Task: estimate the r2SCAN+rVV10 result for Bi2 O6 Y1 (I4/mmm).
Answer: bulk modulus 171 GPa

Q: What does r2SCAN+rVV10 give for Rb3 Sb1 Te3 (P2_13)?
A: The bulk modulus is 12 GPa.